Computed values

| crystal | symmetry | case | theory | remark | result |
|---|---|---|---|---|---|
| ScSn | Cmcm | - | LAK | - | average DOS within approximately ±0.2 eV of the Fermi level 0.560 states/eV per atom; average Fermi velocity 4.578 10⁵ m/s |
| cubic C4 Nb1 V3 | Pm-3m | - | DFT (PBEsol) | - | average DOS within approximately ±0.2 eV of the Fermi level 0.538 states/eV per atom; polycrystalline shear modulus in the Voigt-Reuss-Hill approximation 223.8 GPa; E_Hill 544.5 GPa; elastic constant C11 700.0 GPa; elastic constant C12 129.7 GPa; elastic constant C44 190.2 GPa |
| orthorhombic As1 Pd1 Sb1 | Pmn2_1 | (001) plane strained biaxially by +0.8% | DFT (r2SCAN) | - | average DOS within approximately ±0.2 eV of the Fermi level 0.365 states/eV per atom; strain energy 1.639 meV atom⁻¹; average in-plane stress (tensile positive) 1.553 GPa |
| tetragonal VO (vanadium monoxide) | P4/nmm | - | r²SCAN-L | - | average DOS within approximately ±0.2 eV of the Fermi level 0.715 states/eV per atom; average Fermi velocity 3.586 10⁵ m/s |
| cubic Co1 Cr2 | Fd-3m | under biaxial strain of -1.5% in the (111) plane, other dimensions fixed | hybrid DFT (HSE06) | doubtful: the average over energy may be far from the value at the Fermi level itself, and can even change the other way | average DOS within approximately ±0.2 eV of the Fermi level 0.470 states/eV per atom |
| tetragonal Al1 Ga1 Pd2 Sr1 | I-4m2 | same cell size and shape as SrMgPd2Ga | WC | - | average DOS within approximately ±0.2 eV of the Fermi level 0.495 states/eV per atom |
| rhombohedral Al1 La1 Ni1 Zn1 | R3m | - | DFT (LDA) | - | average DOS within approximately ±0.2 eV of the Fermi level 0.772 states/eV per atom; average Fermi velocity 3.081 10⁵ m/s |
| monoclinic Hf1 Mo1 Ta1 W1 | Pm | same cell size and shape as TiTaWMo | TM | - | average DOS within approximately ±0.2 eV of the Fermi level 0.915 states/eV per atom; average Fermi velocity 4.597 10⁵ m/s |
| anti-CdI2-type dititanium oxide | - | uniaxially strained by -1% along [1-100] | r²SCAN+D3(BJ)-ATM | - | average DOS within approximately ±0.2 eV of the Fermi level 0.323 states/eV per atom; average Fermi velocity 4.231 10⁵ m/s; strain energy 1.162 meV atom⁻¹; applied uniaxial stress (σ > 0 for tension) -3.025 GPa |
| tetragonal Cu1 Rh5 | P4/mmm | - | r²SCAN+SOC | - | average DOS within approximately ±0.2 eV of the Fermi level 1.300 states/eV per atom |
| orthorhombic Ta1 W3 | Cmcm | - | optB88-vdW | - | average DOS within approximately ±0.2 eV of the Fermi level 0.382 states/eV per atom |
| tetragonal Ag1 O2 Pb1 | P4/mmm | - | DFT (r2SCAN) | - | average DOS within approximately ±0.2 eV of the Fermi level 0.217 states/eV per atom; average Fermi velocity 6.865 10⁵ m/s; polycrystalline shear modulus in the Voigt-Reuss-Hill approximation 39.96 GPa; E_Hill 106.9 GPa; elastic constant C11 256.5 GPa; elastic constant C12 114.5 GPa |